{"compound": "α-cristobalite SiO2(101) with 4.9 single silanols per nm²", "system": "reaction O-H* + HfCp(NMe2)3 → O-Hf(C5H5)(NMe2)2* + HNMe2 (first ligand exchange), 1.63 nm² cell", "method": "RPBE//r²SCAN+rVV10", "remark": "r2SCAN+rVV10 missed its lab check on barriers; a lower path may exist", "barrier height referenced to the adsorbed state [eV]": 0.02, "apparent activation energy (TS relative to the separated reactants) [eV]": 0.21, "Ea,rev (from adsorbed products) [eV]": 0.35, "Ea,overall incl. desorption (largest energy increase from any state to a later one) [eV]": 0.21}
{"compound": "Si(110) surface with all other surface sites capped by H", "system": "reaction F* + H* → HF(g) (recombinative desorption) at two bonded surface atoms (Si-F and Si-H), 1.25 nm² cell", "method": "r²SCAN+rVV10", "remark": "this method missed its lab check on barriers", "barrier height [eV]": 3.09, "Ea,rev (from adsorbed products) [eV]": 0.07, "Ea,overall incl. desorption (largest energy increase from any state to a later one) [eV]": 3.31}